First-principles data

r2SCAN with HSE06 band edges predicts that a boron antisite on the aluminum site in Ba3Al(BO3)3 (space group R-3, No. 148) (Wyckoff site 3a, x = 0, y = 0, z = 0) (remark: further charges may be stable) has an emission linewidth at 300 K for hole capture by the -1 charge state of 1.00 eV.
r2SCAN with HSE06 band edges predicts that a niobium atom occupying a tungsten lattice site in monoclinic tungsten(VI) oxide (space group P2_1/c, No. 14) (4e (0.47, 0.53, 0.72)) has a no. of unpaired e⁻ (charge +2) of 1, a no. of unpaired e⁻ (charge +1) of 0.00 and a no. of unpaired e⁻ (charge -1) of 0.00.
r2SCAN meta-GGA gives a (110)-oriented surface of Mg3Ti2Al18 (space group Fd-3m, No. 227) (top layer 1.5 Al (out of 5 Al), then half a plane of MgTi, 2 Al, 3.5 Al (out of 5 Al) and Mg2TiAl4) a scalar surface stress ½ Tr f (positive if tensile) of 1.2 N/m.
r2SCAN meta-GGA predicts that the (001) surface of MnIn2Zr2S6 (space group C2/m) (ending in half a plane of In over 3 S, from the bulk band edges) has a conduction band minimum below the vacuum level of 3.73 eV.